DFT results

According to PBEsol ΔSCF on HSE06 geometries, a Ga atom (bonded to 3 N at 1.89 to 1.90 Å; 2.1 Å from the defect's centre; 0.9 Å into the GaN from the interface at the Ga face (0001) of GaN) at an N vacancy with added H (charge +2; 1.4 Å into the GaN from the interface at the Ga face (0001) of GaN) in a stack of coherently strained Al0.25Ga0.75N on GaN(0001) (remark: atoms' shifts narrowly missed their lab check; one small model of the interface; the alloy is an ordered stand-in; the passivant doesn't stay bonded at the defect) has a Ga 2p core-level shift (CLS) referenced to the same atom in the defect-free cell of 1.21 eV, a Ga 2p core-level shift in the initial-state approximation, with respect to the same atom in the absence of the defect of 1.42 eV and a core-hole screening contribution to the Ga 2p shift with respect to the same atom in the absence of the defect of -0.21 eV.
At the r2SCAN ΔSCF level, the metal atom (of those within 4 Å) whose 1s level changes most at an O vacancy (charge +2) in amorphous In-Ga-Zn oxide (In:Ga:Zn = 3:2:1) (remark: not checked against measurements; a learned potential made the glass; without the cell's charged background, about 0.2 eV higher per unit of positive charge; some sites include a lasting rearrangement of the glass) shows an average Ga 2p chemical shift at 9 gallium sites from the mean gallium binding energy in the defect-free film of 0.33 eV, a Ga 2p BE shift vs. the defect-free film's Ga mean (lowest of 9 Ga sites) of -0.67 eV and a Ga 2p chemical shift with respect to the average Ga 2p binding energy in the defect-free film, highest of 9 sites where that atom is gallium of 0.85 eV.
At the HSE06 ΔSCF on r2SCAN geometries level, the nearest metal to an H on metal at an O vacancy holding one H (charge -1; with two electrons trapped on metals) in amorphous Ga2O3 (remark: not checked against measurements; a learned potential made the glass; without the cell's charged background, about 0.2 eV higher per unit of positive charge; some sites aren't minima in HSE06; some sites include a lasting rearrangement of the glass) shows an average Ga 2p chemical shift at 24 gallium sites from the mean gallium binding energy in the defect-free film of -0.30 eV, a Ga 2p BE shift vs. the defect-free film's Ga mean (lowest of 24 Ga sites) of -0.86 eV, a Ga 2p chemical shift with respect to the average Ga 2p binding energy in the defect-free film, highest of 24 sites where that atom is gallium of 0.43 eV, a ΔBE(Ga 2p) vs. the defect-free film's Ga mean, avg. of the 7 sites bonded to 3 O + 1 H of -0.27 eV and a ΔBE(Ga 2p) vs. the defect-free film's Ga mean, avg. of the 16 sites bonded to 4 O + 1 H of -0.29 eV.
According to LAK ΔSCF on r2SCAN geometries, a Ga atom (with a share of the trapped electrons; neighbours O at 1.81, 1.96 and 1.99 Å; nearest metal Ga at 2.59 Å; 1.46 Å from the defect) at an O vacancy with one H 2.8 Å away (charge -1; as H on metal; the missing O was bonded to 2 Ga and 1 Zn; the metals nearest to the vacant site are Ga at 1.5 Å, Ga at 1.5 Å, Zn at 2.6 Å, Ga at 3.5 Å and Zn at 3.5 Å) in a-GaZnO (Ga:Zn = 2:1) (remark: not checked against measurements; a learned potential made the glass; metals trap two of the electrons; without the cell's charged background, about 0.2 eV higher per unit of positive charge) has an EB(Ga 2p) − ⟨EB(Ga 2p, defect-free film)⟩ of -0.52 eV.
According to LAK ΔSCF on r2SCAN geometries, a Ga atom (neighbours O at 1.81, 1.87 and 1.88 Å; H at 1.62 Å; nearest metal Ga at 3.09 Å; 1.62 Å from the defect) at an O vacancy holding two H (charge +2; as one H on metal and a hydroxyl; the missing O was bonded to 1 In and 2 Ga; nearest metals Ga at 1.8 Å, Ga at 1.9 Å, In at 2.5 Å, Ga at 3.2 Å and Ga at 3.6 Å) in a-InGaO (In:Ga = 1:5) (remark: not checked against measurements; a learned potential made the glass; without the cell's charged background, about 0.2 eV higher per unit of positive charge) has an EB(Ga 2p) − ⟨EB(Ga 2p, defect-free film)⟩ of 0.59 eV.
According to r2SCAN ΔSCF on HSE06 geometries, an added Ga atom (bonded to 3 Ga at 2.37 to 2.38 Å and 1 Al at 2.39 Å; 5.0 Å into the Al0.25Ga0.75As from the interface) at Ga on As's site (charge -2; 5.0 Å into the Al0.25Ga0.75As from the interface) in a stack of coherently strained Al0.25Ga0.75As on GaAs(001) (remark: atoms' shifts narrowly missed their lab check; one small model of the interface; the alloy is an ordered stand-in; includes this model's interface dipole) has a Ga 2p binding energy shift referenced to the average in the interior of defect-free GaAs of -2.49 eV.
At the HSE06 ΔSCF on r2SCAN geometries level, the nearest metal to an H on metal at interstitial H (charge -1) in amorphous InGaZnO4 generated with a cooling rate of 3 K/ps (remark: not checked against measurements; a learned potential made the glass; without the cell's charged background, about 0.2 eV higher per unit of positive charge; some sites include a lasting rearrangement of the glass; most sites probably have a lower form) shows an average Ga 2p chemical shift at 7 gallium sites from the mean gallium binding energy in the defect-free film of -0.25 eV, a Ga 2p BE shift vs. the defect-free film's Ga mean (lowest of 7 Ga sites) of -0.44 eV, a Ga 2p chemical shift with respect to the average Ga 2p binding energy in the defect-free film, highest of 7 sites where that atom is gallium of -0.12 eV, an average Zn 2p chemical shift at 16 zinc sites from the mean zinc binding energy in the defect-free film of -0.05 eV, a Zn 2p BE shift vs. the defect-free film's Zn mean (lowest of 16 Zn sites) of -0.60 eV and a Zn 2p chemical shift with respect to the average Zn 2p binding energy in the defect-free film, highest of 16 sites where that atom is zinc of 0.32 eV.
At the HSE06 ΔSCF on r2SCAN geometries level, Ga on Zr's site next to Nb on Zr's site in monoclinic ZrO2 (P21/c) (charge 0, atom: Ga with 6 O at 1.92 to 2.21 Å, part of the defect) (remark: such values missed their lab check, which had only other elements) shows a Ga 2p core-level binding energy shift relative to substitutional Ga on the Zr site in charge state -1 of 0.13 eV.
According to HSE06 ΔSCF, a Ga atom (bonded to 3 N at 1.87 to 1.89 Å; 3.1 Å from the defect's centre; 1.1 Å into the GaN from the interface at the Ga face (0001) of GaN) at an O vacancy with added F (charge +1; 1.0 Å into the amorphous SiO2 from the interface at the Ga face (0001) of GaN) in a stack of SiO2 on polar GaN surfaces (remark: atoms' shifts narrowly missed their lab check; one small model of the interface) has a Ga 2p binding energy shift referenced to the average in the interior of defect-free GaN of 1.50 eV.
According to HSE06 ΔSCF on r2SCAN geometries, a Ga atom (neighbours O at 1.84, 1.87, 1.91, 2.01 and 2.10 Å; nearest metal In at 3.04 Å; 2.38 Å from the defect) at an O vacancy (charge +2; the missing O was bonded to 3 In and 1 Ga; nearest metals In at 2.1 Å, Ga at 2.4 Å, In at 2.5 Å, In at 2.7 Å and Ga at 3.3 Å) in amorphous In-Ga oxide (In:Ga = 3:1) (remark: not checked against measurements; a learned potential made the glass; without the cell's charged background, about 0.2 eV higher per unit of positive charge) has an EB(Ga 2p) − ⟨EB(Ga 2p, defect-free film)⟩ of 0.15 eV.
At the LAK ΔSCF on r2SCAN geometries level, a Ga atom (neighbours O at 1.85, 1.87 and 1.91 Å; H at 1.58 Å; nearest metal Zn at 2.96 Å; 1.58 Å from the defect) at an O vacancy holding two H (charge +2; as one H on metal and a hydroxyl; the missing O was bonded to 1 Ga and 3 Zn; nearest metals Ga at 1.7 Å, Zn at 2.3 Å, Zn at 2.8 Å, Zn at 3.0 Å and Zn at 3.4 Å) in a-GaZnO (Ga:Zn = 1:2) (remark: not checked against measurements; a learned potential made the glass; without the cell's charged background, about 0.2 eV higher per unit of positive charge) shows an EB(Ga 2p) − ⟨EB(Ga 2p, defect-free film)⟩ of -0.01 eV.
At the HSE06 ΔSCF on r2SCAN geometries level, the nearest metal to an H on metal at an O vacancy holding one H (charge -1; with two electrons trapped on metals) in amorphous In-Ga-Zn oxide (In:Ga:Zn = 2:1:1) (remark: not checked against measurements; a learned potential made the glass; without the cell's charged background, about 0.2 eV higher per unit of positive charge; most sites may ionize in a larger cell; some sites aren't minima in HSE06; some sites include a lasting rearrangement of the glass; most sites are probably less stable than at charge +1) shows an average Ga 2p chemical shift at 10 gallium sites from the mean gallium binding energy in the defect-free film of -0.10 eV, a Ga 2p BE shift vs. the defect-free film's Ga mean (lowest of 10 Ga sites) of -0.70 eV and a Ga 2p chemical shift with respect to the average Ga 2p binding energy in the defect-free film, highest of 10 sites where that atom is gallium of 0.31 eV.